DFT results

| Formula | Case | Theory | Remark | Result |
|---|---|---|---|---|
| clean copper (111) surface | reaction RuO4 → RuO3* + O* at a full inhibitor layer of 1-octanethiol (bound by OctSH → C8H17S* + ½ H2; 6.1 per nm²), less one molecule per cell,, 1.48 nm² supercell, gas pressure 10 Pa | transition-state theory on r2SCAN+rVV10 | not checked against measurements; an unconfirmed saddle; its electronic state is in doubt; with estimated vibrations | Arrhenius E_a of the reaction from the adsorbed state at 250 °C 0.58 eV; log₁₀ of the Arrhenius prefactor for the surface reaction starting from the adsorbed state, in s⁻¹, at 250 °C 13.2; base-10 logarithm of the unimolecular rate constant from the adsorbed state in s⁻¹ at 250 °C 7.6; lg(k_rev/s⁻¹), T = 250 °C 12.7; log10 of the forward rate per site in s⁻¹ at 250 °C, ignoring the reverse reaction 4.3 |
| a-SiO2 (4.1 OH/nm²) | reaction O-H* + Co(iPr-amd)2 → O-Co(iPr-amd)* + HiPr-amd (Co(iPr-amd)2 = bis(N,N'-diisopropylacetamidinato)cobalt), 1.45 nm² supercell, gas pressure 10 Pa | transition-state theory on HSE06-D3(BJ)//r2SCAN+rVV10 | r2SCAN+rVV10 missed its lab check on sticking probabilities; from a constrained structure, not a true saddle; its electronic state is in doubt; one patch of a glass that a learned potential made; the slab has a lower form; with estimated vibrations | log₁₀ of the net reaction rate per surface site (s⁻¹) at 150 °C, side reactions ignored 0.4; log₁₀ of the net reaction rate per surface site (s⁻¹) at 250 °C, side reactions ignored 0.5; log₁₀ of the net reaction rate per surface site (s⁻¹) at 350 °C, side reactions ignored -0.5; log₁₀ of the net reaction rate per surface site (s⁻¹) at 450 °C, side reactions ignored -1.5 |
| clean TiN(100) | reaction Ru(cymene)(chd) → Ru(cymene)* + chd* (Ru(cymene)(chd) = (1,3-cyclohexadiene)(p-cymene)ruthenium) at a full inhibitor layer of acetic acid (bound by AcOH → C2H3O2* + ½ H2; 5.6 per nm²), less one molecule per cell,, 1.78 nm² supercell, gas pressure 10 Pa | transition-state theory on rev-vdW-DF2//r2SCAN+rVV10 | not checked against measurements; from a constrained structure, not a true saddle; the final products' energy is unknown; with estimated vibrations | log₁₀ of the net reaction rate per surface site (s⁻¹) at 150 °C, side reactions ignored -58.2; log₁₀ of the net reaction rate per surface site (s⁻¹) at 250 °C, side reactions ignored -47.5; log₁₀ of the net reaction rate per surface site (s⁻¹) at 350 °C, side reactions ignored -40.3 |
| a-HfO2 (6.7 OH/nm²) | reaction O-H* + Hf(NMe2)4 → O-Hf(NMe2)3* + HNMe2 (Hf(NMe2)4 = tetrakis(dimethylamido)hafnium) at a full inhibitor layer of phenylphosphonic acid (bound by PhPO3H2 + OH* → PC6H5O3* + H* + H2O; 3.3 per nm²), less one molecule per cell,, lateral cell area: 1.19 nm² | r2SCAN+rVV10 | one patch of a glass that a learned potential made | Bader net atomic charge of the reacting O at the saddle point -1.32 e; Bader net atomic charge of the reacting H at the saddle point 0.57 e; Bader net atomic charge of the reacting Hf at the saddle point 2.48 e; Bader net atomic charge of the reacting N at the saddle point -1.27 e |
| disordered RuO2 layer on Ru(0001), with 3.8 OH per nm² (a model of ruthenium's native oxide) | bis(ethylcyclopentadienyl)ruthenium adsorbed on a full inhibitor layer of aniline (bound by aniline + OH* → C6H6N* + H2O; 3.8 per nm²), 1.57 nm² cell | optB88-vdW//r2SCAN+rVV10 | not checked against measurements; its electronic state is in doubt; one patch of a glass that a learned potential made | E_ads of the molecule (negative = bound) -0.85 eV |
| clean ruthenium (0001) surface | bis(cyclopentadienyl)cobalt adsorbed on a full inhibitor layer of butanethiol (bound by BuSH → C4H9S* + ½ H2; 5.7 per nm²), less one molecule per cell,, lateral cell area: 1.57 nm² | r2SCAN+rVV10 | not checked against measurements | E_ads of the molecule (negative = bound) -0.53 eV |
| clean cobalt (0001) surface | MoO2Cl2 adsorbed on a full inhibitor layer of butanal (bound by butanal → C4H7O* + ½ H2; 6.1 per nm²), less one molecule per cell,, lateral cell area: 1.47 nm² | transition-state theory on optB88-vdW//r2SCAN+rVV10 | not checked against measurements; it binds more strongly between the inhibitors; the reference layer relaxed to a lower form; with estimated vibrations | common logarithm of k_des in s⁻¹ for the molecularly adsorbed species leaving intact at 250 °C 12.8 |
| β-Si3N4(0001) with 6.0 OH and 6.0 NH per nm², carrying the product of O-H* + Mo(C6H6)2 → O-Mo(C6H6)(C6H6·H)* | reaction Mo(C6H6)(C6H6·H)* + H2 → Mo(C6H6·H)(H2)* + C6H6 (with the co-reactant's H-H bond parted), lateral cell area: 1.50 nm² | r2SCAN+rVV10 | not checked against measurements; a lower path may exist; a structure isn't fully relaxed; its electronic state is in doubt; the saddle may be that of another motion; the slab has a lower form | activation energy from the adsorbed state 0.91 eV; ΔE‡ relative to the separated reactants 0.83 eV |
| bare Mo(110) | reaction Ta(NtBu)(NMe2)3 → Ta(NtBu)(NMe2)2* + NMe2* (Ta(NtBu)(NMe2)3 = (tert-butylimido)tris(dimethylamido)tantalum) at a full inhibitor layer of butanethiol (bound by BuSH → C4H9S* + ½ H2; 5.9 per nm²), 1.54 nm² cell | r2SCAN+rVV10 | not checked against measurements; from a constrained structure, not a true saddle | ΔE‡ relative to the separated reactants 7.57 eV; activation energy from the adsorbed state 8.23 eV; E_TS(inhibited) − E_TS(uninhibited), each at its best site 11.45 eV |
| bare W(110) | reaction C4H12NSi* → CH3* + C3H9NSi* at a full inhibitor layer of bis(dimethylamino)dimethylsilane (bound by SiMe2(NMe2)2 → SiC4H12N* + C2H6N*; 1.3 per nm²), 1.48 nm² cell | optB88-vdW//r2SCAN+rVV10 | r2SCAN+rVV10 missed its lab check on layers' densities and losses | E_a 0.76 eV |
| H-terminated Si0.5Ge0.5(100)-(2×1) (one H per dimer atom) | reaction Si-H* + HfCp(NMe2)3 → Si-Hf(C5H5)(NMe2)2* + HNMe2 (HfCp(NMe2)3 = (cyclopentadienyl)tris(dimethylamido)hafnium), lateral cell area: 1.22 nm² | rev-vdW-DF2//r2SCAN+rVV10 | r2SCAN+rVV10 missed its lab check on barriers; one random arrangement of the alloy | activation energy from the adsorbed state 0.55 eV; ΔE‡ relative to the separated reactants -0.08 eV |
| a-Al2O3 (7.2 OH/nm²) | MoO2Cl2 adsorbed on a full inhibitor layer of butylsilane (bound by SiH3(nBu) + H* → SiC4H11* + H2; 2.7 per nm²), less one molecule per cell,, 1.11 nm² supercell, gas pressure 10 Pa | transition-state theory on HSE06-D3(BJ)//r2SCAN+rVV10 | not checked against measurements; one patch of a glass that a learned potential made; the slab has a lower form; with estimated vibrations | log10 of the equilibrium fractional coverage by the intact molecule at 400 °C, ignoring reactions -7.2 |
| bare WC(0001) with W termination | reaction MoO2Cl2 → MoOCl* + O* + Cl* (in which further bonds part too), 0.88 nm² supercell, gas pressure 10 Pa | transition-state theory on r2SCAN+rVV10 | this method missed its lab check on sticking probabilities; a bond of the adsorbed molecule is much longer than in the gas; a lower path may exist; a lower, reacted state exists; a structure isn't fully relaxed; other bonds change too; with estimated vibrations | log₁₀ of the net reaction rate per surface site (s⁻¹) at 150 °C, side reactions ignored -2.7; log₁₀ of the net reaction rate per surface site (s⁻¹) at 250 °C, side reactions ignored 0.2; log₁₀ of the net reaction rate per surface site (s⁻¹) at 350 °C, side reactions ignored 2.2; log₁₀ of the net reaction rate per surface site (s⁻¹) at 450 °C, side reactions ignored 3.5 |